DFT results

breaking of the Si-Ge bond in a cluster model of SiGe, SiHF₂-GeH₃, on reaction with F⁻ in the aqueous phase, 3 added explicit waters, c(etchant) = 1 mol/L, along the associative path / ωB97M-V/SMD//B3LYP-D4 (remark: this method missed its lab check) / electronic energy of the fourth transition state relative to the separated reactants (2 H transfers): -43.4 kJ/mol / electronic energy of the product complex relative to the isolated reactants: -180.8 kJ/mol
breaking of the Si-N bond of the SiN_x model cluster Si(NHSiH₃)F₂-NHSiH₃ by the HF/H₃O⁺ pair in water, associative mechanism, 3 additional explicit waters, preformed etchant complex at 1 mol/L / ωB97M-V/SMD//B3LYP-D4 (remark: this method missed its lab check) / electronic energy of the fourth transition state relative to the separated reactants (Si-O forms): -94.6 kJ/mol / electronic energy change from the separate reactants to the fourth intermediate (adduct): -166.4 kJ/mol / electronic energy of the fifth transition state relative to the separated reactants (H transfer): -143.4 kJ/mol / relative electronic energy of adduct IM5 (separated reactants as zero): -156.7 kJ/mol / electronic energy of the sixth transition state relative to the separated reactants (Si-N breaks): -100.8 kJ/mol / electronic energy of the product complex relative to the isolated reactants: -156.9 kJ/mol
splitting of the germanium model compound GeF₃-GeH₃ at the Ge-Ge bond by the HF₂⁻ anion in water, 3 added explicit waters, c(etchant) = 1 mol/L, along the associative path / ωB97M-V/SMD//B3LYP-D4 (remark: this method missed its lab check) / electronic energy of the fourth transition state relative to the separated reactants (2 H transfers): 69.5 kJ/mol / electronic energy of the product complex relative to the isolated reactants: -58.1 kJ/mol
the aqueous cleavage of the In-As bond of In(OH)2(H2O)-AsH2 (a cluster model of InAs) by acetic acid, 3 further explicit waters, etchant at 1 mol/L, a path on which the metal first binds the new group / ωB97M-V/SMD//B3LYP-D4 (remark: this method missed its lab check; the vibrations don't confirm a saddle; includes the metal's uptake of water; the metal may hold too few waters) / TS4 electronic energy relative to infinitely separated reactants (In-As bond scission): -41.6 kJ/mol
hydrolytic Si–N scission by the acid H₃O⁺(aq) in a Si(NH₂)₂F-NHSiH₃ cluster representing silicon nitride, 4 added explicit waters, c(etchant) = 1 mol/L, along the associative path / ωB97M-V/SMD//B3LYP-D4 (remark: this method missed its lab check) / TS4 electronic energy relative to infinitely separated reactants (Si-N bond scission): -81.2 kJ/mol / electronic energy of the product complex relative to the isolated reactants: -182.4 kJ/mol
aqueous hydrolysis of the Si-O bond of Si(NH₂)₂(OH)-OSiH₃ (SiON cluster model) assisted by H₃PO₄, 3 added explicit waters, c(etchant) = 1 mol/L, along the associative path / ωB97M-V/SMD//B3LYP-D4 (remark: this method missed its lab check) / ΔE_el(TS4, H transfer) vs. separated reactants: -136.8 kJ/mol / electronic energy change from the separate reactants to the fourth intermediate (adduct): -137.4 kJ/mol / electronic energy of TS5 (Si–O bond cleavage) relative to the separated reactants: -108.3 kJ/mol / relative electronic energy of adduct IM5 (separated reactants as zero): -144.9 kJ/mol / electronic energy of the sixth transition state relative to the separated reactants (Si-O forms): -96.4 kJ/mol / electronic energy of the sixth intermediate relative to the separated reactants (adduct): -123.6 kJ/mol
breaking of the Ge-Si bond in a cluster model of SiGe, GeHF₂-SiH₃, on reaction with F⁻ in the aqueous phase, 3 added explicit waters, c(etchant) = 1 mol/L, along the associative path / ωB97M-V/SMD//B3LYP-D4 (remark: this method missed its lab check) / electronic energy of the fourth transition state relative to the separated reactants (2 H transfers): 79.1 kJ/mol / electronic energy of the product complex relative to the isolated reactants: -91.1 kJ/mol